Task: estimate the LDA result for wurtzite ZnO co-doped with Li (4.17% of cation sites) and Y (4.17% of cation sites) (zero external stress, single Zn44Li2Y2O48 SQS cell, concerted ferroelectric switching via layered hexagonal geometry) (remark: the same calculation in r2SCAN+rVV10 missed its lab check; real films switch at far lower fields).
Answer: theoretical intrinsic coercivity from the steepest slope of the polarization-reversal path, forward 16.0 MV/cm and homogeneous-switching coercive field from the path's steepest slope, backward 16.2 MV/cm

Task: estimate the r2SCAN+rVV10 result for the band of the Hf-O stretch of O bonded to two Al and Hf (mixed with the Al-O stretch of O bonded to two Al and Hf; one mode per cell) at the reacting site before the step O-H* + O-HfCl3* → (O)2HfCl2* + HCl (earlier: HfCl4 binds at O-H and loses Cl as HCl) on α-Al2O3(0001) (hydroxylated, bridging OH: 15.3 nm⁻²) (1.4 nm² supercell).
Answer: mean bond length ⟨r⟩ of the stretching bonds 1.979 Å, Cartesian spring constant between the bonded atoms along the internuclear axis 14.5 eV/Å² and weight of the assigned motion in the band 44 %

Task: estimate the rev-vdW-DF2 result for an adlayer of CH3 on the Al termination of Ni2Al3(10-11) (1.21 nm² surface supercell) (remark: not checked against measurements).
Answer: coverage-averaged adsorption energy at 0.8/nm², per adsorbate, negative when stable -2.63 eV, coverage-averaged adsorption energy at 4.1/nm², per adsorbate, negative when stable -2.56 eV, coverage-averaged adsorption energy at 5.8/nm², per adsorbate, negative when stable -2.45 eV, coverage-averaged adsorption energy at 8.3/nm², per adsorbate, negative when stable -2.33 eV, coverage-averaged adsorption energy at 9.1/nm², per adsorbate, negative when stable -2.16 eV and coverage-averaged adsorption energy at 9.9/nm², per adsorbate, negative when stable -2.03 eV

Q: What does HSE06 ΔSCF give for a Si atom (bonded to 1 O at 1.62 Å, 1 N at 1.75 Å and 2 Si at 2.30 to 2.39 Å; 1.8 Å from the defect's centre; 0.8 Å into the Si0.75Ge0.25 from the interface) at an N dangling bond (backed by two Si) (charge 0; spin moment 1 μB; 0.2 Å into the Si0.75Ge0.25 from the interface) in a stack of nitrided SiO2 on Si0.75Ge0.25(110) strained to Si (remark: atoms' shifts narrowly missed their lab check; one small model of the interface; the mean of any spin-split line; the defect has rebonded away from its first site; the frozen core made Si's shifts 12% too large in test molecules)?
A: The ΔEB(Si 2p) relative to the same atom in the defect-free system is 0.77 eV.

Task: estimate the r²SCAN result for an O atom (bonded to 1 In and 2 Ga; 2.97 Å from the defect) at an O vacancy holding two H (charge 0; as two H on metals; the missing O was bonded to 3 Ga; nearest metals Ga at 1.9 Å, Ga at 2.3 Å, Ga at 2.7 Å, Ga at 3.0 Å and Ga at 3.3 Å) in non-crystalline In-Ga oxide of metal composition In:Ga = 1:2 (remark: such values missed their lab check; a learned potential made the glass; includes a lasting rearrangement of the glass).
Answer: C_Q (e²qQ/h) of ¹⁷O 4.07 MHz and η (EFG) 0.20

Task: estimate the PBEsol ΔSCF on r2SCAN+rVV10 geometries result for a C atom (bonded to H and 2 C, and to Mo of the surface; C-C 1.43 to 1.45 Å, C-surface Mo 2.20 Å; one of 2 alike) of intact adsorbed SiPh(OMe)3 on bare Mo(110) surface (0.65 nm⁻² coverage) (remark: not checked against measurements).
Answer: core-level C 1s binding-energy shift (relative to C bonded to H and 2 C in gaseous SiPh(OMe)3, C-C 1.39 Å, the lower in binding energy of 2 such, after adding the adsorbate-free surface's work function) -1.42 eV

Task: estimate the BEEF-vdW on rescaled rev-vdW-DF2 geometries result for Ru-substituted tetragonal MoSi2(110) (one Mo site, 0.1 Å below the Mo/Si-terminated surface) (remark: the same calculation in rev-vdW-DF2 missed its lab check on pure metals).
Answer: substitution energy E_sub (Ru on the Mo site, elemental solid reference states) -1.08 eV and energy of the impurity at this site relative to the same kind of site 4.6 Å deep (negative means more stable here) -1.45 eV

Task: estimate the HSE06 (relaxed in HSE06) result for chlorine substituting for oxygen in amorphous indium zinc oxide with In:Zn = 1:3 (fourfold O site in the pristine host, with Zn at 2.02 Å and In at 2.11, 2.11 and 2.45 Å) (remark: a learned potential made the glass; not checked against measurements; one site in one model).
Answer: Fermi level, counted upwards from the conduction band minimum, at which the ion takes two electrons and parts into a neutral O vacancy and a distant ion (charge +1) 0.69 eV

Q: What does r2SCAN on HSE06 geometries give for the hydrogen interstitial complexed with hafnium-site tungsten (H_i–W_Hf) in monoclinic HfO2 (charge -1, spin 1, about C1 symmetry, nucleus: O with 3 Hf at 2.07 to 2.16 Å and 1 W at 2.67 Å, 2.67 Å from the atom with the most spin)?
A: The ¹⁷O quadrupolar coupling constant CQ is 0.46 MHz and the net spin within the atom's Voronoi cell is 0.061 electrons.

Q: What does r2SCAN on HSE06 geometries give for an oxygen-site vacancy complexed with oxygen-site sulfur (V_O–S_O) in alpha-quartz SiO2 (P3221) (charge +1, spin 1/2, about C1 symmetry, nucleus: S with 2 Si at 2.10 Å, part of the defect, 2.1 Å from the atom with the most spin) (remark: this charge is never the stable one)?
A: The net spin within the atom's Voronoi cell is 0.103 electrons.

Q: What does PW6B95-D3(BJ)//ωB97X-D3(BJ) (ωB97X-V for some structures) give for the reactant complex of the gas-phase oxidative addition Ru(cymene) + HBr → RuH(cymene)Br (triplet; cymene: p-cymene) (remark: not checked against measurements)?
A: The H_rel (298 K, separated reactants as zero) is -56.0 kJ/mol.

Task: estimate the ωB97M-V/C-PCM//B3LYP-D4 result for the aqueous cleavage of the Ga-O bond of [Ga(OH)3-OSi(OH)3]⁻ (a cluster model of a silicate of Ga) by HF2⁻ (3 further explicit waters, etchant at 1 mol/L, a path on which the metal first binds the new group) (remark: this method missed its lab check; the change with temperature is unreliable; continuum solvation is poor at so high a charge; the metal has fewer neighbors than in many solids, so may react far more easily than its film; the metal may hold too few waters; ωB97M-V's barriers on metals are below measured ones; forms with a further bridge, which can be much lower, were left out).
Answer: log10 of the pseudo-first-order Eyring rate constant per bond in s⁻¹ at 80 °C and 1 mol/L etchant 7.2

Q: What does r²SCAN give for sulfur hopping between interstitial positions in orthorhombic Mo2C (Pbcn) (kick-out configuration with S in place of C at the energy minimum, taken at the highest saddle for 3D migration, with 6 Mo and 1 C around S and host C away from the lattice positions)?
A: The d_min(S-Mo) is 2.20 Å, the d_min(S-C) is 2.86 Å, the distance from S to the nearest occupied ideal Mo lattice site is 1.87 Å and the d(S–nearest vacant C site) is 2.0 Å.

Q: What does PBEsol give for tetragonal TiAl3 (I4/mmm) (D022 structure, [110] tensile loading, all other stress components relaxed to zero)?
A: The true tensile stress σ at ε = 1% is 2.58 GPa, the true tensile stress σ at ε = 2.5% is 6.02 GPa, the true tensile stress σ at ε = 5% is 10.7 GPa, the true tensile stress σ at ε = 7.5% is 14.4 GPa, the true tensile stress σ at ε = 10% is 17.1 GPa and the true tensile stress σ at ε = 12.5% is 18.8 GPa.

Task: estimate the r²SCAN result for an O atom (bonded to 4 Zn; 2.64 Å from the defect) at an O vacancy with one H 3.5 Å away (charge -1; as H on metal; the missing O was bonded to 1 In and 3 Zn; the metals nearest to the vacant site are In at 1.6 Å, Zn at 1.9 Å, Zn at 2.6 Å, Zn at 2.6 Å and Zn at 3.0 Å) in non-crystalline In-Zn oxide of metal composition In:Zn = 1:5 (remark: such values missed their lab check; a learned potential made the glass; metals trap two of the electrons, and in HSE06 such forms are almost never as stable as charge +1; includes a lasting rearrangement of the glass).
Answer: C_Q (e²qQ/h) of ¹⁷O 2.13 MHz and η (EFG) 0.77

Q: What does HSE06 + one-dimensional multiphonon theory give for Ga on Si's site next to vanadium (V, which isn't a vacancy) on Si's site in 4H-SiC (P63mc) (on the hexagonal site of Si and the quasi-cubic site of Si, net spin 0 μB at charge 0 and 1 μB at charge -1) (remark: other routes probably dominate; such values missed their lab check badly, and real capture can be far faster)?
A: The direct multiphonon hole capture cross-section at 150 K, charge state -1 is 1.3e-19 cm², the direct multiphonon hole capture cross-section at 450 K, charge state -1 is 1.3e-19 cm², the direct multiphonon hole capture coefficient at 300 K for the defect in charge state -1 is 8.8e-13 cm³/s and the Ea of the hole-capture cross-section σp(T) around 300 K (initial charge state q = -1) is 0.01 eV.

Q: What does r2SCAN+rVV10 give for the reaction Si2H6(g) → SiH3* + SiH3* (dissociative adsorption; SiH3 goes to the Ge atom and SiH3 to the Sn atom) at neighbouring atoms of two dimers in one row (bare Ge and bare Sn) on otherwise H-covered Ge(001)-2×1 (2.56 nm² cell) (remark: not checked against measurements)?
A: The ΔE_ads before reaction (negative if bound) is -0.49 eV and the product energy referenced to the separated reactants is -2.00 eV.

Q: What does r2SCAN+rVV10 give for the reaction BCl* → B* + Cl* (decomposition of an adsorbed fragment; the group's Cl moves to a surface Ge atom that is bonded to its site) bridging neighbouring atoms of two dimers in one row (Si and Si) on otherwise clean Si0.5Ge0.5(001)(2×1) of an unrelaxed epilayer lattice-locked to silicon, −2.0% biaxial strain (surface cell area 2.36 nm²) (remark: a state with two lone dangling bonds may have a lower, spin-polarized form; one random arrangement of the alloy; the reference surface relaxed to a lower form)?
A: The change in the calculated reaction energy on including ZPE is -0.01 eV.

Q: What does r²SCAN give for fluorine hopping between interstitial positions in hexagonal NbN (P-6m2) (remark: not checked against measurements)?
A: The [001] migration barrier ΔE_mig without zero-point vibrational energy (ZPVE) is 3.11 eV and the zero-point-corrected activation energy for migration in the [001] direction is 3.07 eV.

Q: What does optB88-vdW on rev-vdW-DF2 geometries give for an ordered monolayer of the phosphonic acid C12H27O3P (R-PO(OH)2 → RPO3* + H2, R = dodecyl) on clean silver (111) surface (surface density 3.47 molecules per nm², 1 in each cell) (remark: not checked against measurements; noisy by about 0.05 eV)?
A: The work function of the bare surface is 4.77 eV.

Q: What does PBEsol on HSE06 geometries give for Zn on La's site in hexagonal La2O3 (P-3m1) (charge -2, spin 1/2, about Cs symmetry, nucleus: Zn with 3 O at 2.13 to 2.14 Å, part of the defect and with the most spin) (remark: this charge is never the stable one; the isotropic part lacks core polarization)?
A: The a_iso(⁶⁷Zn) is 838 MHz and the axial hyperfine parameter b(⁶⁷Zn) (where A∥ = a + 2b) is 7.46 MHz.

Q: What does r²SCAN give for rock-salt AlN co-doped with 4.17 at.% Ca and 4.17 at.% Sn (cation basis) (zero pressure, one Al44Ca2Sn2N48 SQS) (remark: not checked against measurements)?
A: The a lattice parameter is 4.108 Å.

Q: What does PBE0-D3(BJ)//ωB97X-D3(BJ) give for the gas-phase dissociative ionization e⁻ + As(NH2)(NHtBu)2 → As(NHtBu)2 + NH2⁺ + 2 e⁻ (remark: not checked against measurements)?
A: The thermochemical reaction threshold ΔE(0 K) is 13.95 eV.

Task: estimate the HSE06-D3(BJ)//r2SCAN+rVV10 result for the etch step (*N)2SiF2 + H2O(g) → (*N)SiF2(OH) + *NH (H2O breaking the Si-N back bond; once the site has reacted with 1 HF) on β-Si3N4(10-10) with 4.5 NH2 and 4.5 NH per nm² (1.32 nm² cell).
Answer: calculated E_gap (thin slab, incl. surface states, before reaction) 4.73 eV, position of the slab's highest filled level prior to reaction, with the vacuum level set to zero -5.60 eV, vacuum-aligned LUMO level of the starting slab -0.87 eV, calculated thin-slab band gap including surface states at the transition state 4.72 eV and calculated gap between the highest occupied and lowest unoccupied levels of the thin slab with adsorbed products, including surface states 4.84 eV

Q: What does r²SCAN give for interstitial H near the interface of SiO2 on Si0.5Ge0.5(001) strained to Si (8.6 Å into the Si0.5Ge0.5 from interface 1, bonded to 1 Ge + 1 Si at charge +1, bonded to 1 Si at charge -1) (remark: one site in one model; a metastable level in HSE06; includes a wider rearrangement of the stack; the same calculation in HSE06 missed its lab check)?
A: The trap energy ET − EV for the +1/0 transition, with respect to the Si0.5Ge0.5 valence band is 0.29 eV.

Task: estimate the B2GP-PLYP-D3(BJ)//ωB97X-D3(BJ) result for the gas-phase ion-pair formation e⁻ + Sn(NMe2) → Sn⁻ + NMe2⁺ (rearranged) + e⁻ (remark: not checked against measurements).
Answer: thermochemical reaction threshold ΔE(0 K) 7.22 eV

Q: What does HSE06 give for O vacancy near the amorphous La2O3/amorphous SiO2 interface (at a depth of 1.5 Å in amorphous La2O3 from interface 2, 4-fold coordinated by La) (remark: one site in one model; shallow levels aren't counted; the defect moves or rebonds away from this site; a nearby site is lower; a lower state of another sort isn't counted; a lower structure may be missing)?
A: The equilibrium charge state for EF = E_VBM of a-La2O3 is 2 e and the stable charge q with the Fermi energy at the amorphous La2O3 conduction-band edge is -1 e.

Task: estimate the HSE06 on r2SCAN geometries result for a-In–Ga–Zn–O with cation ratio In:Ga:Zn = 1:1:2 (defectless) (remark: such values missed their lab check; a learned potential made the glass).
Answer: mean size of the quadrupole coupling C_Q of ⁶⁷Zn, highest of 8 quenched samples 25.3 MHz, 1σ configurational spread of the mean ⁶⁷Zn quadrupole coupling magnitude C_Q among 8 quenched configurations 1.4 MHz, gallium-71 mean absolute C_Q (average of 8 quenched samples) 16.0 MHz, mean size of the quadrupole coupling C_Q of ⁷¹Ga, lowest of 8 quenched samples 14.0 MHz, mean size of the quadrupole coupling C_Q of ⁷¹Ga, highest of 8 quenched samples 17.6 MHz and 1σ scatter of the mean absolute C_Q = e²qQ/h of ⁷¹Ga over 8 quenched samples 1.3 MHz

Task: estimate the RPBE on r2SCAN geometries result for niobium diffusing by the vacancy mechanism in hexagonal MoP (P-6m2) (Mo sublattice, paired with V_Mo, rich limits at the elemental references or the onset of spontaneous vacancy formation, other compounds not considered) (remark: the same calculation in r2SCAN missed its lab check; a structure wasn't relaxed in its final electronic state; diffusion in real samples may be far faster).
Answer: diffusion activation energy at the equilibrium vacancy concentration under Mo-rich conditions 5.96 eV and diffusion activation energy at the equilibrium vacancy concentration under P-rich conditions 4.71 eV

Q: What does r²SCAN give for Pca2₁ HfO2 with Al on 6.25% and Mo on 3.12% of the cation sites (no applied stress, random alloy modelled by one Hf29Al2MoO64 SQS, single-domain, axis convention: 1 the longest axis, 3 parallel to P on the fluorite-referenced branch) (remark: not checked against measurements)?
A: The elastic stiffness C44 is 84 GPa, the elastic stiffness C55 is 52 GPa and the elastic stiffness C66 is 106 GPa.

Q: What does r²SCAN give for hexagonal V2AlC (P63/mmc) (MAX phase, tensile loading along [10-10] under uniaxial-stress conditions)?
A: The shortest V–C bond length at peak stress among bonds present in the unstrained crystal is 1.98 Å, the longest V-C distance at maximum stress among pairs that are neighbours in the undeformed lattice is 2.45 Å, the shortest interatomic distance d(Al–Al) at the highest stress for pairs that were neighbours before straining is 2.83 Å, the d_max(Al–Al) at peak stress over the neighbour pairs of the undeformed lattice is 3.48 Å, the shortest V–Al bond length at peak stress among bonds present in the unstrained crystal is 2.74 Å and the longest V-Al distance at maximum stress among pairs that are neighbours in the undeformed lattice is 2.80 Å.

Task: estimate the rev-vdW-DF2//r2SCAN+rVV10 result for the reaction HF(g) → F(surface) + 1/2 H2(g) on initially clean Au(100) after adsorption of 3.0 F atoms per nm² (surface unit cell of 1.34 nm²) (remark: r2SCAN+rVV10 missed its lab check).
Answer: average reaction energy from zero to this coverage 0.71 eV